Computed values

We ran HSE06 on the (110) facet of tetragonal InGaBi2 in I-42d, #122 (9.2 Å film) and found that its electron affinity is 3.81 eV. When the (110) facet of tetragonal Al2PSb in I-42d, #122 (8.2 Å film) is calculated with BEEF-vdW, the electron affinity is 4.36 eV. We ran r2SCAN+SOC on the (11-20) facet of rhombohedral KIrSe2 in R-3m, #166 (9.7 Å film) and found that its electron affinity is 3.17 eV. When the (11-20) facet of LiNbO3-type magnesium metastannate (7.9 Å film) is calculated with HSE06, the electron affinity is 5.03 eV. We ran r²SCAN on the (001) facet of cubic NaMoF6 in Fm-3m, #225 (8.3 Å film) and found that its electron affinity is 5.58 eV. We ran v2-sregTM on the (110) facet of tetragonal BeSnSb2 in I-42d, #122 (10.7 Å film) and found that its electron affinity is 4.61 eV. When a sheet of ZrWMoS6 in Cm (2 layers) is calculated with rMS-RPBEl, the electron affinity is 5.65 eV. When the (100) surface of YMoN3 in Ama2 (11.2 Å film) is calculated with r²SCAN, the electron affinity is 2.93 eV. When a neutral S antisite on the Ga site (S(Ga)) (next to 1 Ga, 2 S and 1 Se) in a sheet of Ga2SeS (32-atom cell) is calculated with r2SCAN+D3(BJ)-ATM (remark: doubtful), the electron affinity is 5.21 eV. When a sheet of HfSnPtSe6 in Cm (1 layer) is calculated with rVV10, the electron affinity is 5.01 eV. We ran HSEsol on Br-site S (S(Br)) (site 2 of 3) in a sheet of AuAlClBr3 (1 in 18) (remark: doubtful) and found that its electron affinity is 5.91 eV. We ran rev-vdW-DF2 on a sheet of SrO4Cl2 in Ccce (1 layer) and found that its electron affinity is 2.20 eV. We ran rVV10+U on an isolated sheet of ilmenite-type SnTiO3 in R-3, #148 (1 layer) and found that its electron affinity is 2.95 eV. We ran r²SCAN on the (001) facet of monoclinic FrVTe2 in C2/c, #15 (8.5 Å film) and found that its electron affinity is 4.03 eV. When the (11-20) facet of trigonal Ca3STe2 in P-3m1, #164 (8.6 Å film) is calculated with SCAN+rVV10, the electron affinity is 2.50 eV. When the (001) facet of monoclinic dicalcium silicate in C2/c, #15 (14.9 Å film) is calculated with PBEsol, the electron affinity is 2.46 eV. When the (001) facet of cubic IrAsTe in P213, #198 (6.2 Å film) is calculated with HSE06, the electron affinity is 4.30 eV. When a (11-20) film of KZnP (about 10 Å thick (on the ordered crystal's own axes)) is calculated with HISS, the electron affinity is 2.19 eV. We ran PBEsol+U on the (10-10) facet of rhombohedral MnHfF6 in R-3, #148 (6.7 Å film) and found that its electron affinity is 2.97 eV. When the (100) surface of CaNi2O5 in Pmmn (3.6 Å film) is calculated with r²SCAN, the electron affinity is 4.74 eV. We ran rVV10 on an isolated sheet of monoclinic ruthenium diselenide in C2/m, #12 (2 layers) and found that its electron affinity is 4.58 eV. We ran r²SCAN on the (11-20) facet of rhombohedral Cd2Zn2S3Se in R3m, #160 (6.0 Å film) and found that its electron affinity is 3.78 eV. We ran mBEEF on the (010) facet of monoclinic MgBe2Te3 in Cc, #9 (12.6 Å film) and found that its electron affinity is 3.09 eV. We ran r2SCAN+D3(BJ) on an isolated sheet of rhombohedral Lu2PbCl2 in R-3m, #166 (1 layer) and found that its electron affinity is 3.27 eV.